zirconium gallium cadmium carbide Zr4GaCdC2 [P-6m2, #187] / SG4 / density of electronic states g(E) within roughly 0.2 eV on either side of the Fermi level 0.557 states/eV per atom
rubidium thallium scandium selenide RbTlSc2Se4 [P-6m2, #187], at the lattice parameters of RbTlSc2S4 / DFT (PBEsol) / theoretical lowest direct band-gap energy E_dir 1.411 eV
HfNbZrS6 [R3] / DFT (LDA) (remark: doubtful: it includes the strain energy of another functional's geometry) / formation energy from the elements -1.46 eV atom⁻¹
Ge1 Pt1 Si1 Ti2 [Pmc2_1, #26] / hybrid DFT (HSE06) / density of electronic states g(E) within roughly 0.4 eV on either side of the Fermi level 0.428 states/eV per atom
calcium titanium oxide Ca2TiO4 [I4/mmm, #139] / DFT (LDA) / average volume per atom 11.9 Å³ per atom
CsSrCaO6I [R3] / SevenNet-l3i5 (machine-learned potential) / formation energy from the elements -1.71 eV atom⁻¹
vanadium tin platinum sulfide VSn2PtS8 [P-3m1, #164], ferromagnetically ordered / rev-vdW-DF2 / net spin moment 0.08 Bohr magnetons per atom
GeSe2 [I-42d], -1% biaxial strain in the (110) plane / HISS / theoretical lowest direct band-gap energy E_dir 3.217 eV; vs expt.: unstrained GeSe2 (P21/c): band gap = 2.5 eV (crystalline)
MgCd3Se3Te [P3m1] / DFT (r2SCAN) / lowest optical phonon frequency at Γ (imaginary shown as negative) 26.10 cm^-1
SbNO [Cc] / WC / hole eff. mass (directional harmonic avg.) 2.784 m0
indium sulfide In2S [Fmm2, #42] / DFT (r2SCAN) / average volume per atom 26.4 Å³ per atom
magnesium vanadium antimonide Mg2VSb3 [Cmc2_1, #36], at the lattice parameters of Mg2PSb3 / PBEsol+DMFT / largest long-lived d-shell local moment in the paramagnetic state 2.769 μ_B / instantaneous d-shell moment (maximum over sites) 3.074 μ_B